Computed values

(001)-oriented AgAl₃ surface (space group P4/nmm, no. 129), t_film = 15.8 Å / DFT (PBEsol) / mean density of states in a window of roughly ±0.2 eV centred on E_F: 0.357 states/eV per atom
SrCdNi6O8 (space group Pm-3) / r2SCAN meta-GGA / formation energy from the elements: -1.3 eV/atom
Bi₂Si₂O₇ (space group C2/m, no. 12), Ge(Si), 1 in every 6 substituted / r2SCAN meta-GGA / substitution energy E_sub: 3.7 eV
PtAl4Si (space group R-3m), neutral Al-on-Si antisite, 24-atom cell / v2-sregTM (remark: doubtful) / mean density of states in a window of roughly ±0.4 eV centred on E_F: 0.332 states/eV per atom
HfCu₂In, slab cut parallel to the (110) plane, ~9 Å thick, outermost Cu replaced by Co / HSE06 hybrid DFT (remark: doubtful: the result may owe much to the strain of another method's geometry) / magnetization M: 0.3 μB per atom
Cu₂CrS₄ (space group I4̄2m, no. 121) / r2SCAN-L / harmonic mean of the directional hole effective masses: 0.787 m0
Rh2O3(II)-type iron sesquioxide (space group Pbcn, no. 60), C(O) (site 1 of 2), 1 in every 24 substituted / HISS (remark: doubtful: the run may have ended in a false, metastable or unconverged electronic or spin state) / calculated largest gap near E_F: 2.161 eV / calculated HOMO-LUMO gap: 2.161 eV / total spin moment m_s of the cell: 50 μ_B [measured: undoped Fe2O3 (hematite, R-3c): band gap 2.2 eV (direct)]
Cu₂Sn₃Pb (space group Pn3̄m, no. 224) / HISS / calculated band gap E_g: 0.0 eV
FeCo₄Ga₃ (space group R3̄m, no. 166), V(Fe) (q = 0), 32-atom host supercell, chemical potentials taken from the elemental phases / PET-OMat-S (machine-learned potential) / formation energy: 1.8 eV
(112̄0)-oriented IrB₃ surface (space group P6̄m2, no. 187), t_film = 4.4 Å / HSE06 hybrid DFT (remark: doubtful: it includes the strain energy of another functional's geometry) / surface energy σ: 2.1 J m-2
RhPt₂Zn₄ (space group I4/mmm, no. 139), Nᵢ (q = 0), 28 atoms per supercell / r2SCAN-L / mean density of states in a window of roughly ±0.4 eV centred on E_F: 0.304 states/eV per atom
OsTe2 (space group Pnnm), (010) surface, 16.0 Å film / HSE06 hybrid DFT (remark: doubtful: it includes the strain energy of another functional's geometry) / surface energy σ: 1.2 J m-2
ScZr₄Se₈ (space group R3̄m, no. 166), Cᵢ (q = 0), 26 atoms per supercell / r2SCAN meta-GGA / max. displacement of host atoms: 0.935 Å
Sc₃Ir₂Ga₄, slab cut parallel to the (001) plane, thickness t ≈ 14 Å (ordered-cell indices), Al substitution at the outermost Ga sites / HSE06 hybrid DFT / calculated band gap E_g: 0.0 eV
HfWNbC₃ (space group P3m1, no. 156) / DFT (PBEsol) / mean density of states in a window of roughly ±0.4 eV centred on E_F: 0.344 states/eV per atom
(100)-oriented MgNiP surface (space group P4/nmm, no. 129), t_film = 9.4 Å / DFT (PBEsol) / mean density of states in a window of roughly ±0.2 eV centred on E_F: 0.592 states/eV per atom
TaWN₂ (space group Cmc2₁, no. 36) / r2SCAN meta-GGA / mean density of states in a window of roughly ±0.4 eV centred on E_F: 0.398 states/eV per atom
Cs2PdS2 (space group Cmc21) / HSE03 / calculated band gap E_g: 2.0 eV
TiMnSe₄ (space group C2/m, no. 12) / r2SCAN+rVV10 / magnetization M: 0.5 μB per atom
Ba₉In₄ (space group I4/m, no. 87) / HSE06 hybrid DFT / calculated band gap E_g: 0.0 eV
Ba2MgGa7 (space group P-4m2), La substituting for Ba, 25% La / r2SCAN meta-GGA (remark: doubtful) / mean density of states in a window of roughly ±0.4 eV centred on E_F: 0.288 states/eV per atom
(110)-oriented Au₈Sb surface (space group I4/mmm, no. 139), t_film = 12.6 Å / r2SCAN+SOC (remark: doubtful: it includes the strain energy of another functional's geometry) / surface energy σ: 1.1 J m-2
ZrSeTe (space group P6₃mc, no. 186), 2D sheet, number of layers: 5 / HSE06+D3(BJ) / electron affinity (EA): 4.9 eV
Ti₃Cu₄Si₂ (space group P6̄2m, no. 189), Ti(Cu) (q = 0) (12-fold site), 27-atom host supercell, chemical potentials taken from the elemental phases / r2SCAN meta-GGA / formation energy: 0.7 eV
VPtS2Se2 (space group C2/m), sheet, 2 layers / HSE06+D3(BJ) / magnetization M: 0.2 μB per atom
TaNb₂MoC₂ (space group P3m1, no. 156), Si(C) (next to 6 Nb), 1 in every 8 substituted / rev-vdW-DF2 (remark: doubtful: it includes the strain energy of another functional's geometry) / substitution energy E_sub: 3.5 eV
PdFePt₅ (space group Cm, no. 8) / r2SCAN meta-GGA / magnetization M: 0.8 μB per atom
AgF (silver monofluoride) (space group P6₃/mmc, no. 194), (101̄0) slab, t_film = 5.3 Å / r2SCAN meta-GGA (remark: doubtful: the cell's symmetry or starting geometry may have kept it from a lower structure) / electron affinity (EA): 5.6 eV
NbCo₅Al₄ (space group P4/mmm, no. 123), Cu(Co) (site 2 of 3), 1 in every 20 substituted / DFT (PBEsol) / mean density of states in a window of roughly ±0.4 eV centred on E_F: 0.500 states/eV per atom
(001)-oriented ScNb₂O₆ surface (space group P2₁/c, no. 14), t_film = 5.7 Å / r2SCAN meta-GGA / surface energy σ: 1.1 J m-2
MoCu (space group P4/mmm, no. 123) / optB86b-vdW (remark: doubtful: it includes the strain energy of another functional's geometry) / formation energy from the elements: 0.2 eV/atom
β-molybdenum digermanide (space group I4/mmm, no. 139), Na(Ge), 1 in every 18 substituted / DFT (PBEsol) / mean density of states in a window of roughly ±0.4 eV centred on E_F: 0.382 states/eV per atom